When magnesium metastannate (R3c, no. 161) is calculated with DD-r²SCANH with spin-orbit coupling, the lowest direct band-to-band transition energy minus band gap in DD-r2SCANH is 0.12 eV.